{"formula": "Ag3AuS2", "sg": "Ibam", "case": "(010) surface plane, film 19.0 angstroms in thickness", "xc": "HSE12+SOC", "calculated Eg (direct) [eV]": 2.574}
{"formula": "Zr2Te", "sg": "C2/m", "case": "(100) surface, 15.2 Å film", "xc": "LDA", "remark": "doubtful: it includes the strain energy of another functional's geometry", "surface energy [J m⁻²]": 0.92}
{"formula": "NbVC", "sg": "C2/m", "case": "(010) surface, 7.5 Å film", "xc": "r2SCAN+D3(BJ)-ATM", "WF [eV]": 3.40}
{"formula": "ordered Rb0.5K0.5AgTe", "sg": "P-3m1", "case": "(11-20) surface plane, film 11.8 angstroms in thickness", "xc": "SG4", "VBM depth below vacuum [eV]": 4.20}
{"formula": "PtZn3", "sg": "Pm-3m", "case": "Cu-for-Pt substitution (Cu(Pt)), site fraction 1/8", "xc": "PBEsol", "density of electronic states g(E) within roughly 0.4 eV on either side of the Fermi level [states/eV per atom]": 0.291}
{"formula": "CsRb2Mg12As9", "sg": "Cmmm", "xc": "LDA", "remark": "doubtful: it includes the strain energy of another functional's geometry", "formation energy referenced to the P4/mmm phases of CsMg4As3 and RbMg4As3 [meV/atom]": 0.639}
{"formula": "Zr6MnSnPb", "sg": "P-6", "xc": "optPBE-vdW", "density of electronic states g(E) within roughly 0.4 eV on either side of the Fermi level [states/eV per atom]": 1.087, "formation energy referenced to the P-62m phases of Zr6MnSn2 and Zr6MnPb2 [meV/atom]": -0.253}
{"formula": "SrLaNiO4", "sg": "I4mm", "case": "(100) surface plane, film 9.5 angstroms in thickness", "xc": "r2SCAN", "remark": "doubtful", "near-EF spin polarization [%]": 9.18}
{"formula": "Ti2Ta2Ru3Cu", "sg": "R3m", "xc": "MACE-MPA-0 (machine-learned potential)", "elastic tensor component C44 [GPa]": 11.03, "νH": 0.438, "longitudinal wave speed cL in a polycrystal [km s⁻¹]": 4.408, "speed of sound (shear waves, polycrystal) [km s⁻¹]": 1.466, "ΘD (elastic) [K]": 200.5}
{"formula": "GdCuGa3", "sg": "I4mm", "xc": "PBEsol", "magnetic moment per atom [μ_B/atom]": 1.40}
{"formula": "CsScS2", "sg": "P63/mmc", "xc": "r2SCAN+rVV10", "ΔHf [eV per atom]": -2.08}
{"formula": "PtNiSb4", "sg": "P2/m", "case": "(110) surface plane, film 6.3 angstroms in thickness", "xc": "WC", "remark": "doubtful: the gap is so narrow that the bands may be crossed or inverted", "calculated Eg (direct) [eV]": 0.298}
{"formula": "Co8Ga", "sg": "I4/mmm", "case": "(001) surface, 5.2 Å film", "xc": "r2SCAN", "magnetic moment per atom [μ_B/atom]": 1.64}
{"formula": "TiMoAl4", "sg": "I-4m2", "xc": "r2SCAN", "density of electronic states g(E) within roughly 0.4 eV on either side of the Fermi level [states/eV per atom]": 0.577}
{"formula": "Gd2Ni12As7", "sg": "P-6", "case": "Ba-for-Gd substitution (Ba(Gd)) (18-fold site), site fraction 1/4", "xc": "PBEsol", "a [Å]": 9.288, "c-axis lattice parameter [Å]": 3.837, "average distance from the dopant site to its 18 nearest neighbors [Å]": 3.154, "change in average atomic volume [%]": 2.051}
{"formula": "Cu2TlInS4", "sg": "I-4", "case": "Cd-for-In substitution (Cd(In)), site fraction 1/4", "xc": "HSE06", "calculated maximum gap around the Fermi energy [eV]": 0.529, "calculated energy gap between occupied and unoccupied states [eV]": 0.000}
{"formula": "Ba2In3Ga4Sn", "sg": "P-4m2", "case": "neutral Ga vacancy (V(Ga)) (site 3 of 3), 30-site supercell", "xc": "SG4", "density of electronic states g(E) within roughly 0.4 eV on either side of the Fermi level [states/eV per atom]": 0.372}
{"formula": "In2GaP2As", "sg": "Pm", "xc": "HSE06", "calculated maximum gap around the Fermi energy [eV]": 1.137, "calculated energy gap between occupied and unoccupied states [eV]": 1.137}
{"formula": "B2NP", "sg": "P-4m2", "case": "(100) surface plane, film 13.0 angstroms in thickness", "xc": "PBEsol+D3(BJ)", "EA [eV]": 4.69}
{"formula": "MgBi2O4", "sg": "C2/m", "case": "(010) surface plane, film 8.4 angstroms in thickness", "xc": "HSE06", "calculated electronic band gap [eV]": 3.21}
{"formula": "Fe6Co5Ni", "sg": "P-3m1", "case": "(10-10) surface plane, film 10.3 angstroms in thickness", "xc": "SOGGA", "density of electronic states g(E) within roughly 0.2 eV on either side of the Fermi level [states/eV per atom]": 0.889, "near-EF spin polarization [%]": -60.58, "highest spin moment of any atom [μB]": 2.919}
{"formula": "Sc2ZrAl6", "sg": "P6/mmm", "xc": "optB86b-vdW", "remark": "doubtful: it includes the strain energy of another functional's geometry", "ΔHf [eV per atom]": -0.49}
{"formula": "Pt2AgGa2", "sg": "P4/mbm", "case": "(100) surface plane, film 3.7 angstroms in thickness", "xc": "optB88-vdW", "density of electronic states g(E) within roughly 0.2 eV on either side of the Fermi level [states/eV per atom]": 0.483}
{"formula": "ThCrS3", "sg": "Pnma", "case": "(001) surface, 5.8 Å film", "xc": "HISS", "remark": "not the ground state", "magnetic moment per atom [μ_B/atom]": 0.80}